TaSn2S4Se2, Cl_S (next to 3 Sn) in a sheet, 1 out of 12 by HSE06 (remark: doubtful: it includes the strain energy of another functional's geometry) -> ΔE_sub -0.4 eV